Formula, Symmetry, Method, Result
Ru9Co, P-6m2, PET-OMat-S (machine-learned potential), VRH shear modulus G 166.9 GPa; Hill-averaged Young's modulus 417.0 GPa; C11 509.6 GPa; C12 159.1 GPa; C13 150.4 GPa; C33 553.2 GPa
YNi2In, P63/mmc, r²SCAN, formation energy -0.42 eV per atom
Mo5Ni, C2/m, MACE-MPA-0 (machine-learned potential), minimum optical phonon frequency ω_min at the Γ point (imaginary modes negative) -68.80 1/cm
rock-salt neptunium monotelluride, -, HSE06, average DOS within approximately ±0.2 eV of the Fermi level 1.640 states/eV per atom; DOS spin polarization near EF 81.54 %; maximum spin magnetic moment on a single atom 4.023 Bohr magnetons